Calculated properties

Within PET-OMAD-S (machine-learned potential), MgZnCdSe2Te [No. 1] is found to have a shear modulus (Hill average) of 16.40 GPa, a Young's modulus (Hill average) of 44.13 GPa, a highest zone-centre vibration of the computed cell of 278.6 cm⁻¹, an energy of mixing from MgZn2Se2Te and MgCd2Se2Te in the Cm structure of 1.429 meV/atom, a Poisson's ratio (Hill average) of 0.345 and a longitudinal speed of sound in a polycrystal of 3.752 km/s. aluminium niobate [No. 216] was studied in SevenNet-0 (machine-learned potential), where its shear modulus (Hill average) equals 17.78 GPa, its Young's modulus (Hill average) equals 49.98 GPa, its elastic constant C11 equals 103.1 GPa, its elastic constant C12 equals 80.63 GPa, its elastic constant C44 equals 24.17 GPa and its Poisson's ratio (Hill average) equals 0.406. Within r²SCAN, half-Heusler ScRhTe is found to have a shear modulus (Hill average) of 52.22 GPa, a Young's modulus (Hill average) of 136.9 GPa, an elastic constant C11 of 186.5 GPa, an elastic constant C12 of 87.25 GPa and an elastic constant C44 of 54.04 GPa. LaY2Fe3Si6 [No. 12] was studied in PET-OMat-S (machine-learned potential), where its shear modulus (Hill average) equals 55.49 GPa, its Young's modulus (Hill average) equals 142.7 GPa, its highest zone-centre vibration of the computed cell equals 378.1 cm⁻¹, its energy of mixing from LaFeSi2 and YFeSi2 in the R-3m structure equals 13.24 meV/atom, its Poisson's ratio (Hill average) equals 0.285 and its longitudinal speed of sound in a polycrystal equals 5.902 km/s. Within LDA, Cs2RbRhF6 [No. 148] is found to have a shear modulus (Hill average) of 8.11 GPa, a Young's modulus (Hill average) of 23.05 GPa, an elastic constant C11 of 54.64 GPa, an elastic constant C12 of 45.60 GPa, an elastic constant C13 of 46.18 GPa and an elastic constant C33 of 55.06 GPa. Within GGA-PBEsol, Ta2CuPdAl2 [No. 12] is found to have a shear modulus (Hill average) of 105.7 GPa, a Young's modulus (Hill average) of 267.8 GPa, a Poisson's ratio (Hill average) of 0.266, a longitudinal speed of sound in a polycrystal of 5.491 km/s, a transverse speed of sound in a polycrystal of 3.098 km/s and an elastic Debye temperature of 418.6 K. Within PET-OMAD-S (machine-learned potential), MgSeO [No. 198] is found to have a shear modulus (Hill average) of 35.85 GPa, a Young's modulus (Hill average) of 93.72 GPa, a highest zone-centre vibration of the computed cell of 540.4 cm⁻¹, an energy of mixing from MgO2 and MgSe2 in the Pa-3 structure of -3.985 meV/atom, a Poisson's ratio (Hill average) of 0.307 and a longitudinal speed of sound in a polycrystal of 5.358 km/s. Within rVV10, PtPdTe4 [No. 14] is found to have a shear modulus (Hill average) of 25.06 GPa, a Young's modulus (Hill average) of 67.91 GPa and a Poisson's ratio (Hill average) of 0.355.